Computed values

1. Na₂ZnPtO₄ (space group #10): r²SCAN electron density of states mass 1.5 m_e, effective density of conduction states at 300 K 4.7e+19 per cm³, distance to the next conduction band 1.07 eV, hole mass 1.5 m_e, hole density of states mass 3.2 m_e, effective density of valence states at 300 K 1.5e+20 per cm³
2. skutterudite Sn₃Ir₂Se₃: HSE06 calculated band gap 1.10 eV
3. NiTeO₄ (space group #10): r²SCAN+U+rVV10 shifted to the HSE06 gap refractive index at 589 nm (nearly perpendicular to the bc plane) 1.88, refractive index at 589 nm (along b) 2.09, refractive index at 589 nm (at 8° from c) 2.13
4. Fe3PdSb8 (space group P2/m), 121Sb Mössbauer spectrum: r²SCAN mean isomer shift against InSb -0.58 mm/s
5. Ba₆PdSb₂N (space group #14): r²SCAN+rVV10 net moment 0.10 μB/atom
6. AgCuZrTe₃ (space group #12): r²SCAN+rVV10 mean Bader charge (Ag) 0.09 e, mean Bader charge (Cu) 0.09 e, mean Bader charge (Zr) 1.73 e, mean Bader charge (Te) -0.64 e
7. Y₈SnBi₃Te₄ (space group #166): r²SCAN+rVV10 states at the Fermi level 0.36 per eV per atom
8. Y₈GeAs₄S₃ (space group #166): r²SCAN states at the Fermi level per eV per atom of its element (Y 4d) 0.34, states at the Fermi level per eV per atom of its element (Ge 4s) 0.002, states at the Fermi level per eV per atom of its element (Ge 4p) 0.14, states at the Fermi level per eV per atom of its element (As 4s) 0.002, states at the Fermi level per eV per atom of its element (As 4p) 0.068, states at the Fermi level per eV per atom of its element (S 3p) 0.043
9. C₉H₁₉Br₂N₃O₅Pt (space group #2): r²SCAN+rVV10 mean Bader basin volume (N) 13.0 Å³, mean Bader basin volume (H) 5.2 Å³, mean Bader basin volume (Pt) 14.0 Å³, mean Bader basin volume (C) 7.7 Å³, mean Bader basin volume (O) 16.2 Å³, mean Bader basin volume (Br) 35.1 Å³
10. NaCuZrSe₂S (space group #63): r²SCAN electron mass (along a) 0.25 m_e, electron mass (along b) 1.9 m_e, electron mass (along c) 3.3 m_e
11. Ca₅Cu₄ (space group #14): r²SCAN mean Bader charge (Ca) 1.28 e, mean Bader charge (Cu) -1.60 e
12. Cs2SeBr2Cl4 (space group I4/mmm): r²SCAN+rVV10 electrons per atom (filled shells, Cs 5p) 6.0, band centre from the valence band top (filled shells, Cs 5p) -6.30 eV, electrons per atom (filled shells, Se 4p) 3.1, electrons per atom (filled shells, Br 4p) 5.4, band centre from the valence band top (filled shells, Br 4p) -1.10 eV, electrons per atom (filled shells, Cl 3p) 5.4